r²SCAN on HSE06 geometries gives a substitutional In atom paired with a C interstitial defect in diamond cubic Si (space group Fd-3m, cubic) (charge 0, spin 1/2, about Cs symmetry, nucleus: Si with 1 C at 1.80 Å, 3 Si at 2.33 to 2.48 Å and 1 In at 3.02 Å, 1.8 Å from the atom with the most spin) (remark: sensitive to the k-mesh) a net spin on the atom (in its Voronoi cell) of 0.002 electrons. PBEsol on HSE06 geometries gives As on the Hf site in monoclinic HfO2 (space group P2_1/c, monoclinic) (charge -2, spin 1/2, about C1 symmetry, nucleus: Hf with 7 O at 1.96 to 2.27 Å, 3.29 Å from the atom with the most spin) (remark: this charge is never the stable one) a net spin on the atom (in its Voronoi cell) of 0.005 electrons. r²SCAN on HSE06 geometries gives a carbon–silicon divacancy in 4H-SiC (4H polytype, charge -1, spin 1/2, on the quasi-cubic site of C and the quasi-cubic site of Si, about Cs symmetry, nucleus: C with 4 Si at 1.88 to 1.90 Å, 2.93 Å from the atom with the most spin, mean of 2 alike) a net spin on the atom (in its Voronoi cell) of 0.038 electrons. DFT-HSE06 gives Cl on the O site paired with a vacant O site in baddeleyite (ZrO2) (charge -2, spin 1/2, on the O site with 4 Zr at a mean 2.21 Å and the O site with 3 Zr at a mean 2.09 Å, about C1 symmetry, nucleus: Zr with 7 O at 2.06 to 2.25 Å, 3.44 Å from the atom with the most spin) a net spin on the atom (in its Voronoi cell) of 0.009 electrons, a net s spin on the atom (in its PAW sphere) of 0.002 electrons and a net d spin on the atom (in its PAW sphere) of 0.006 electrons. r²SCAN on HSE06 geometries gives interstitial F next to interstitial H in alpha-quartz SiO2 (space group P3221) (charge -1, spin 1/2, about C1 symmetry, nucleus: F with 1 Si at 1.70 Å, part of the defect, 2.55 Å from the atom with the most spin) (remark: this charge is never the stable one) a net spin on the atom (in its Voronoi cell) of 0.010 electrons. DFT-HSE06 predicts that P on the Si site paired with an O interstitial defect in beta-Si3N4 (charge 0, spin 1/2, about Cs symmetry, nucleus: Si with 4 N at 1.72 to 1.73 Å, 1.72 Å from the atom with the most spin, mean of 2 alike) has a net spin on the atom (in its Voronoi cell) of 0.010 electrons, a net s spin on the atom (in its PAW sphere) of -0.004 electrons, a net p spin on the atom (in its PAW sphere) of -0.006 electrons and a net d spin on the atom (in its PAW sphere) of 0.009 electrons. DFT-HSE06 gives Al on the In site in bixbyite In2O3 (space group Ia-3, cubic) (charge +1, spin 1/2, on the In site with 6 O at a mean 2.19 Å, about C2 symmetry, nucleus: Al with 6 O at 1.93 to 2.00 Å, part of the defect, 1.93 Å from the atom with the most spin) a net spin on the atom (in its Voronoi cell) of -0.012 electrons, a net s spin on the atom (in its PAW sphere) of -0.004 electrons, a net p spin on the atom (in its PAW sphere) of -0.005 electrons and a net d spin on the atom (in its PAW sphere) of -0.002 electrons. DD-PBE0 on HSE06 geometries predicts that Ti on Hf's site in HfZrO4 (space group Pc) (polar orthorhombic phase, Hf and Zr in alternate (001) planes, charge +1, spin 1/2, about C1 symmetry, nucleus: Hf with 7 O at 2.09 to 2.24 Å, 2.13 Å from the atom with the most spin) (remark: a lower, rearranged state exists) has a net spin on the atom (in its Voronoi cell) of -0.007 electrons. DFT-HSE06 predicts that P on Si's site in Si2N2O (space group Cmc21) (charge -2, spin 1/2, about C1 symmetry, nucleus: Si with 1 O at 1.63 Å and 3 N at 1.72 to 1.76 Å, 3.13 Å from the atom with the most spin) (remark: this charge is never the stable one) has a net spin on the atom (in its Voronoi cell) of 0.006 electrons, a net s spin on the atom (in its PAW sphere) of 0.001 electrons, a net p spin on the atom (in its PAW sphere) of 0.002 electrons and a net d spin on the atom (in its PAW sphere) of 0.002 electrons. DD-PBE0 on HSE06 geometries gives a vacant Hf site in hafnon (HfSiO4) (charge -3, spin 1/2, about Cs symmetry, nucleus: Si with 4 O at 1.60 to 1.69 Å, 1.69 Å from the atom with the most spin) (remark: this charge is never the stable one) a net spin on the atom (in its Voronoi cell) of -0.004 electrons. DD-PBE0 on HSE06 geometries predicts that a vacant Si site in zincblende Si0.5Ge0.5 (an ordered alloy, charge -2, spin 1, about C3v symmetry, nucleus: Ge with 3 Si at 2.41 to 2.44 Å, with the most spin, mean of 3 alike) (remark: the ground state is unsure) has a net spin on the atom (in its Voronoi cell) of 0.261 electrons.